First-principles data

cubic Ta3Ni in Pm-3n
functional: HISS
calculated band gap: 0.00 eV

MgFe2SiP in I4mm
functional: DFT (PBEsol)
bulk modulus: 159 GPa

Hf2Ru in P-3m1
functional: r²SCAN-L
volume: 18.4 Å³/atom

tetragonal ordered W0.5Mo0.5Pd2 in P4/mmm
functional: HSE06 hybrid DFT
density of states within about 0.2 eV of the Fermi level: 0.590 states/eV per atom

orthorhombic CdHg2ZnTeS3 in Amm2, sheared by +6.75% between the [010] and [001] axes
functional: r²SCAN+D3(BJ)
calculated band gap: 0.38 eV

monoclinic C2F4S2 in P21/c
functional: HSE06+D3(BJ)
remark: doubtful: it relaxed to a cell whose proportions differ from the given one's by over 8%
calculated smallest direct gap: 4.579 eV

orthorhombic Ga2Al2PAs3 in Fmm2, ε_biax = -0.75% in the (001) plane
functional: HSE06 hybrid DFT
calculated smallest direct gap: 2.135 eV

hexagonal CoWN2 in P63mc
functional: r2SCAN meta-GGA
remark: not the ground state
volume: 10.4 Å³/atom

BeCuAgGeTe4 in I-4
functional: MVS
remark: doubtful: so small a gap may close between the k-points
calculated band gap: 0.10 eV

cubic CaTiO3
functional: AFQMC
bulk modulus: 197 GPa
observed: CaTiO3 (Pnma): bulk modulus 176 GPa

Ge2BiGaSe5 in Cm
functional: PET-OMat-S (machine-learned potential)
remark: without LO-TO splitting
highest zone-center phonon frequency: 251 cm-1

In2Ga2AsP2Sb in P2, -1% biaxial strain in the (100) plane
functional: HISS
calculated smallest direct gap: 1.037 eV
energy relative to the unstrained cell: 1.806 meV/atom
mean in-plane stress, positive in tension: -1.166 GPa

Na2CdZnF6 in Fm-3m
functional: PET-MAD-S 1.6 (machine-learned potential)
remark: without LO-TO splitting
highest zone-center phonon frequency: 564 cm-1

CsAgOsO4 in I-4
functional: DFT (PBEsol)
remark: doubtful
static dielectric constant: 7.5

MoSSe in P21/m
functional: optB86b-vdW
density of states within about 0.2 eV of the Fermi level: 0.241 states/eV per atom

orthorhombic BaGa2S2Se2 in Cccm, at the lattice parameters of BaAl2S2Se2
functional: DFT (PBEsol)
calculated band gap: 2.06 eV

orthorhombic Al2B3N5 in Imm2, ε_biax = -1% in the (001) plane
functional: HSE06 hybrid DFT
calculated band gap: 4.41 eV

monoclinic Cs2Ag3H5 in C2/m
functional: optB86b-vdW
volume: 18.6 Å³/atom

LaScPt2Zn in I-4m2, +3% biaxial strain in the (001) plane, other dimensions held
functional: r2SCAN meta-GGA
lowest optical phonon at the zone centre (negative if imaginary): 59.01 cm⁻¹

tetragonal Al4Nb7Mo in I4/mmm
functional: DFT (PBEsol)
lowest optical phonon at the zone centre (negative if imaginary): 62.92 cm⁻¹

rhombohedral MnS2 in R-3m, ε_biax = +1.2% in the (0001) plane
functional: HSE06 hybrid DFT
net magnetic moment: 1.00 μB/atom

monoclinic Cd3Pt6CoNi2 in C2/m
functional: AM05
remark: doubtful: it includes the strain energy of another functional's geometry
formation energy: -0.10 eV/atom

1T-HfS2
functional: r²SCAN+rVV10
calculated smallest direct gap: 2.209 eV

tetragonal Ca2La4Sn2CN in I4/mmm
functional: MS0
formation energy: -0.77 eV/atom

orthorhombic Cs4Au2PSb in Amm2
functional: r²SCAN+D3(BJ)-ATM
mean electron effective mass: 0.47 m_e

Mg2CuAgAl2 in C2/m
functional: optB86b-vdW
density of states within about 0.4 eV of the Fermi level: 0.273 states/eV per atom

tetragonal B3N2As in I-4m2, uniaxial [110] strain of +1.5%
functional: HSE06 hybrid DFT
calculated band gap: 1.81 eV

tetragonal Mg3ZrIr4 in P4/mmm, at the lattice parameters of Mg3TaIr4
functional: DFT (PBEsol)
density of states within about 0.2 eV of the Fermi level: 0.346 states/eV per atom

ZnAl2O4 spinel, uniaxial [110] strain of -2.25%
functional: PET-OMAD-S (machine-learned potential)
lowest optical phonon at the zone centre (negative if imaginary): 181.4 cm⁻¹

rhombohedral ZnIn4As4Se in R3m
functional: GW (G₀W₀@r²SCAN)
calculated smallest direct gap: 0.608 eV

tetragonal HfZrZnIn in P4mm
functional: PET-OMAD-S (machine-learned potential)
shear modulus (Hill average): 46.86 GPa
Young's modulus (Hill average): 122.0 GPa
elastic constant C11: 145.9 GPa
elastic constant C12: 75.31 GPa
elastic constant C13: 84.98 GPa
elastic constant C33: 142.0 GPa

orthorhombic CaGe in Cmcm
functional: DFT (PBEsol)
remark: without LO-TO splitting
highest zone-center phonon frequency: 224 cm-1